Calculated properties

RPBE//r2SCAN+rVV10 run on bare hexagonal La2O3(0001), reaction Hf(NMe2)4 → Hf(NMe2)3* + NMe2* (dissociative adsorption), cell cross-section 1.20 nm² parallel to the surface (remark: not checked against measurements) finished: ΔE_ads before reaction (negative if bound) = 0.50 eV, E(product) − E(separated reactants) = 0.95 eV, E_rxn at the most stable site found (product vs. separated reactants) = 1.07 eV
RPBE//r2SCAN+rVV10 run on unpassivated W(110) surface, reaction H2 → H* + H* (dissociative adsorption), cell cross-section 1.13 nm² parallel to the surface (remark: not checked against measurements) finished: ΔE_ads before reaction (negative if bound) = -0.23 eV, E(product) − E(separated reactants) = -1.22 eV
ωB97M-V//r2SCAN+rVV10 run on α-AlF3(01-12) with one added AlF3 unit, ligand transfer F* + Hacac → acac* + HF, which hands acac to the added Al atom (originally bonded to 5 F), 1.92 nm² cell (remark: not checked against measurements) finished: adsorption energy of the reactant in the initial state, negative when bound = -2.29 eV, overall reaction energy, separated reactants to separated products = -0.76 eV, reaction energy before product desorption, relative to the separated reactants = -1.50 eV, energy change on desorption of the gaseous product = 0.75 eV, energy of the separated products relative to the separated reactants, in the most stable surface configuration found = -0.93 eV
HSE06-D3(BJ)//r2SCAN+rVV10 with a ωB97M-V cluster correction run on Si(001)-(2×1) with spectator H adatoms and a single Ga atom in the closest equivalent top-layer site without a direct bond to the reaction site, reaction SiH2Cl2(g) → SiH2Cl* + Cl* (dissociative adsorption) at the two atoms of one dimer (bare Si and bare Si), no H on Ga, 2.36 nm² surface cell (remark: not checked against measurements) finished: ΔE_ads before reaction (negative if bound) = -0.61 eV, E(product) − E(separated reactants) = -2.51 eV
rev-vdW-DF2//r2SCAN+rVV10 run on α-cristobalite SiO2(101) at a hydroxyl coverage of 4.9 nm⁻² (one OH per silanol Si), reaction O-H* + AlHMe2 → O-AlMe2* + H2 (first ligand exchange), calculated in a cell of 1.63 square nanometers (remark: not checked against measurements) finished: pre-reaction adsorption energy (negative = energetically favorable) = -1.19 eV, overall reaction energy ΔE (isolated reactants → isolated products) = -2.03 eV, E(separated products) − E(separated reactants) at the best site found = -2.33 eV, ΔE (separated reactants → adsorbed products, before desorption) = -2.09 eV, energy required to desorb the gaseous product = 0.05 eV
ωB97M-V//r2SCAN+rVV10 run on amorphous InGaZnO4 with 6.9 OH per nm², reaction O-H* + WF6 → O-WF5* + HF (first ligand exchange), 1.16 nm² cell (remark: not checked against measurements; one patch of a glass that a learned potential made; other bonds change too) finished: ΔE_ads before reaction (negative if bound) = -1.80 eV, reaction energy ΔE, separated reactants → separated products = -0.91 eV, reaction energy ΔE, separated reactants → adsorbed products (before desorption) = -1.69 eV, ΔE_des of the gaseous product = 0.77 eV
RPBE//r2SCAN+rVV10 run on (100) silicon with a 2×1 dimer reconstruction and every dimer atom singly Cl-terminated, etch step (*Si)2(*SiCl)CCl + HCl(g) → (*Si)(*SiCl)CHCl + *SiCl (HCl breaking the C-Si back bond; C in place of the reacting Si atom), computational cell spanning 1.18 nm² in the surface plane (remark: not checked against measurements) finished: energy of adsorption before reaction (negative = favourable) = 0.06 eV, energy change on forming the product from the separated reactants = 0.66 eV
r2SCAN+rVV10 run on hydroxylated HfO2 (monoclinic) (-111), 2.3 terminal + 2.3 bridging OH/nm^2, reaction O-MoCl4* + H2O → O-MoCl3(OH)* + HCl (co-reactant's ligand exchange; following O-H* + MoCl5 → O-MoCl4* + HCl; the grafted Mo is bonded to two O of the surface), cell cross-section 1.31 nm² parallel to the surface (remark: not checked against measurements) finished: ΔE_ads before reaction (negative if bound) = -1.43 eV, reaction energy ΔE, separated reactants → separated products = 0.41 eV, energy of the separated products relative to the separated reactants, at the best site found = -0.14 eV, reaction energy ΔE, separated reactants → adsorbed products (before desorption) = 0.11 eV, ΔE_des of the gaseous product = 0.31 eV
rev-vdW-DF2//r2SCAN+rVV10 run on F/NH-terminated a-Si3N4 (4.3 F/nm², 4.3 NH/nm²), etch step (*N)SiF3 + H(g) → *NH + SiF3(g) (H• breaking the last Si-N back bond, from the N side; once the site has reacted with 2 HF), at a site with one Si that starts bonded to F at 1.57, F at 1.58, F at 1.58 and N at 1.67 Å, whose 1.67 Å bond breaks, 1.16 nm² cell (remark: not checked against measurements; one patch of a glass that a learned potential made; one site of one small amorphous model; the surface is metastable, as it has a lower form) finished: energy of adsorption before reaction (negative = favourable) = -0.09 eV
r2SCAN+rVV10 run on H-covered Si(001)-2×1, reaction GeH3SiH3(g) + H* → GeH3* + SiH4(g) (exchange with a surface group; the molecule's Ge atom gives one of its own H atoms to the leaving group, and takes the surface's) at a surface Ge atom next to Ge, 2.36 nm² cell (remark: not checked against measurements) finished: pre-reaction adsorption energy (negative = energetically favorable) = -0.35 eV, overall reaction energy ΔE (isolated reactants → isolated products) = -0.42 eV, ΔE (separated reactants → adsorbed products, before desorption) = -0.57 eV, energy required to desorb the gaseous product = 0.15 eV
RPBE//r2SCAN+rVV10 run on otherwise H-terminated Ge(001)-(2×1), reaction SiH2Cl2(g) → SiH2Cl* + Cl* (dissociative adsorption; SiH2Cl goes to the Ge atom and Cl to the Sn atom) at the two atoms of one dimer (bare Ge and bare Sn), cell cross-section 2.56 nm² parallel to the surface (remark: not checked against measurements) finished: ΔE_ads before reaction (negative if bound) = 0.41 eV, E(product) − E(separated reactants) = -0.60 eV
HSE06-D3(BJ)//r2SCAN+rVV10 run on bare GaAs(110) surface, reaction HfCl4 → HfCl3* + Cl* (dissociative adsorption), cell cross-section 1.35 nm² parallel to the surface (remark: not checked against measurements) finished: ΔE_ads before reaction (negative if bound) = -1.52 eV, E(product) − E(separated reactants) = -1.18 eV
r2SCAN+rVV10 run on fluorinated alpha-Al2O3(0001), 10.2 F/nm², ligand transfer F* + Si(CH3)4 → CH3* + SiF(CH3)3, which hands CH3 to a top Al atom (originally bonded to 2 O and 2 F), simulation cell with a 1.37 nm² cross-section parallel to the surface (remark: not checked against measurements; the starting site has a lower form) finished: adsorption energy of the reactant in the initial state, negative when bound = -0.35 eV, overall reaction energy, separated reactants to separated products = 0.04 eV, reaction energy before product desorption, relative to the separated reactants = -0.76 eV, energy change on desorption of the gaseous product = 0.80 eV
HSE06-D3(BJ)//r2SCAN+rVV10 run on 4H-SiC(0001), with one H on each top Si atom, etch step (*C)3SiH + HF(g) → (*C)2SiHF + *CH (HF breaking the Si-C back bond), 0.98 nm² cell (remark: not checked against measurements; on the hexagonally stacked one of this polytype's two terraces) finished: energy of adsorption before reaction (negative = favourable) = -0.11 eV, energy change on forming the product from the separated reactants = 0.61 eV
rev-vdW-DF2//r2SCAN+rVV10 run on monoclinic-phase WO3(001) with no adsorbates, reaction MoO2Cl2 → MoO2Cl* + Cl* (dissociative adsorption), cell cross-section 1.08 nm² parallel to the surface (remark: not checked against measurements) finished: ΔE_ads before reaction (negative if bound) = -0.95 eV, E(product) − E(separated reactants) = -0.58 eV
HSE06-D3(BJ)//r2SCAN+rVV10 run on clean silicon (001) surface with a 2×1 reconstruction, reaction SiH4(g) → SiH3* + H* (dissociative adsorption; SiH3 goes to the As atom and H to the Si atom) at the two atoms of one dimer (bare Si and bare As), cell cross-section 2.36 nm² parallel to the surface (remark: not checked against measurements; its electronic state is in doubt) finished: ΔE_ads before reaction (negative if bound) = -0.07 eV, E(product) − E(separated reactants) = -1.38 eV
RPBE//r2SCAN+rVV10 run on fluorinated rutile SnO2(110), with 9.3 F per nm², ligand transfer F* + SiCl4 → Cl* + SiFCl3, which hands Cl to a top Sn atom (originally bonded to 5 O and 1 F), 1.29 nm² cell (remark: not checked against measurements; sensitive to the slab's thickness) finished: adsorption energy of the reactant in the initial state, negative when bound = 0.29 eV, overall reaction energy, separated reactants to separated products = -0.54 eV, reaction energy before product desorption, relative to the separated reactants = -0.29 eV, energy change on desorption of the gaseous product = -0.25 eV
r2SCAN+rVV10 run on H/Ge(110) surface, H-covered everywhere but the reaction site, reaction SiH3CH3(g) → SiH2CH3* + H* (dissociative adsorption) at two bonded surface atoms (bare Ge and bare Ge), cell cross-section 1.36 nm² parallel to the surface (remark: not checked against measurements) finished: ΔE_ads before reaction (negative if bound) = -0.41 eV, E(product) − E(separated reactants) = -1.67 eV
r2SCAN+rVV10 run on (100) HfF4 surface, ligand transfer F* + Hacac → acac* + HF, which hands acac to a top Hf atom (originally bonded to 6 F), simulation cell with a 1.52 nm² cross-section parallel to the surface (remark: not checked against measurements) finished: adsorption energy of the reactant in the initial state, negative when bound = -2.10 eV, overall reaction energy, separated reactants to separated products = -1.15 eV, reaction energy before product desorption, relative to the separated reactants = -1.68 eV, energy change on desorption of the gaseous product = 0.53 eV, energy of the separated products relative to the separated reactants, in the most stable surface configuration found = -1.25 eV
HSE06-D3(BJ)//r2SCAN+rVV10 run on clean (10-10) face of Al0.5Ga0.5N, reaction NH3(g) → NH2* + H* (dissociative adsorption; NH2 goes to the Ga atom and H to the N atom) at two bonded surface atoms (bare Ga and bare N), cell cross-section 1.27 nm² parallel to the surface (remark: not checked against measurements; one random arrangement of the alloy; the adsorbed state is at another site) finished: ΔE_ads before reaction (negative if bound) = -1.98 eV
rev-vdW-DF2//r2SCAN+rVV10 run on mixed-dimer (2×4) reconstruction of clean InP(001), reaction SiH4(g) → SiH3* + H* (dissociative adsorption; SiH3 goes to the P atom and H to the In atom) at the two atoms of one dimer (bare In and bare P), cell cross-section 2.77 nm² parallel to the surface (remark: not checked against measurements) finished: ΔE_ads before reaction (negative if bound) = -0.16 eV, E(product) − E(separated reactants) = -0.57 eV
ωB97M-V//r2SCAN+rVV10 run on otherwise uncovered (10-10) GaN at a lateral lattice strain of −3.0%, reaction NH3(g) + CH3* → NH2* + CH4(g) (exchange with a surface group; the molecule's H atom bonds to the surface group's C atom, and the rest of the molecule stays on the surface) at a surface Ga atom, co-adsorbed H on an adjacent N, slab supercell with 1.24 nm² surface area per side (remark: not checked against measurements) finished: ΔE_ads before reaction (negative if bound) = -1.74 eV, reaction energy ΔE, separated reactants → separated products = -0.73 eV, reaction energy ΔE, separated reactants → adsorbed products (before desorption) = -1.03 eV, ΔE_des of the gaseous product = 0.30 eV
r2SCAN+rVV10 run on TiN(111), with a full layer of NH in the places of the next N, etch step *NH + HBr(g) → Br (held as an anion, near the surface but with no covalent bond to it) + *NH-H (HBr splitting its H-Br bond), simulation cell with a 0.93 nm² cross-section parallel to the surface (remark: not checked against measurements) finished: adsorption energy of the reactant in the initial state, negative when bound = -0.37 eV, energy of the product relative to the separated reactants = -1.00 eV
r2SCAN+rVV10 run on unpassivated Ru(0001) surface, reaction Ta(NMe2)5 → Ta(NMe2)4* + NMe2* (dissociative adsorption), cell cross-section 1.01 nm² parallel to the surface (remark: not checked against measurements) finished: ΔE_ads before reaction (negative if bound) = -2.38 eV, E_rxn at the most stable site found (product vs. separated reactants) = -3.79 eV